With HSE06 ΔSCF on r2SCAN geometries, we obtain for a Zn atom (neighbours O at 1.83, 1.90 and 2.06 Å; nearest metal In at 2.86 Å) in amorphous InGaZnO4 of low density (4.75 g/cm³) (defect-free, quenched sample 6) (remark: not checked against measurements; a learned potential made the glass) a ΔEB(Zn 2p) with respect to the pristine-film Zn average of 0.52 eV.